According to a mean-field microkinetic model on RPBE//rev-vdW-DF2 (worse than guessing on published processes), three-step thermal ALD of Cu on the Cu(111) surface with sequential [CuCl]3, O2 and NH3 exposures (doses: 10 Pa for 2 s then 100 Pa for 10 s then 100 Pa for 10 s, with 5 s purges) (remark: this model missed its lab check; growth may be false or begin too cold, as the functionals may put it too far downhill; saturation is unsure, as dense layers rebuild the surface; no growth of Cu, with solid Cu3N (which is unstable to its elements at 300 °C, and so stands for an impure film) favoured) has a net Cu gain per ALD cycle at a substrate temperature of 100 °C of 0.00 atoms/nm².